Calculated properties

## K5Cl3Br2 (R-3m)
GGA-PBEsol results
volume per atom: 31.9 Å³ per atom